DFT results

B2 RhIn, Si atom occupying an In lattice site, 12.5% Si by rSCAN → mean density of states in a window of roughly ±0.4 eV centred on E_F 0.559 states/eV per atom
Nb5B2P (Fmmm, #69), C atom occupying a P lattice site, 1 in 4 by HSE06 (remark: doubtful: the average over energy may be far from the value at the Fermi level itself, and can even change the other way) → mean density of states in a window of roughly ±0.4 eV centred on E_F 0.191 states/eV per atom
Al3Ga3As2Sb4 (C222, #21) by MVS → mean density of states in a window of roughly ±0.4 eV centred on E_F 0.317 states/eV per atom
TiIrO4 (Pmn2_1, #31), neutral Ir-on-Ti antisite defect, 48-atom cell by PBEsol → mean density of states in a window of roughly ±0.4 eV centred on E_F 0.326 states/eV per atom
La2Pd3InGa4 (C222, #21), Pb atom occupying a Ga lattice site (site 1 of 3), 1 in 12 by PBEsol → mean density of states in a window of roughly ±0.4 eV centred on E_F 0.558 states/eV per atom
Mo3Ir (Pm-3n, #223) by LDA → mean density of states in a window of roughly ±0.4 eV centred on E_F 1.099 states/eV per atom
Ti3CrC4 (R-3m, #166), Sc atom occupying a Ti lattice site (site 2 of 2), 1 in 12 by HSE06 → mean density of states in a window of roughly ±0.4 eV centred on E_F 0.177 states/eV per atom, spin polarization around the Fermi energy 48.44 %, M_tot per cell 7.082 μB, maximum spin magnetic moment on a single atom 2.170 μB
ZrCuGa (F-43m, #216) by r2SCAN → mean density of states in a window of roughly ±0.4 eV centred on E_F 0.196 states/eV per atom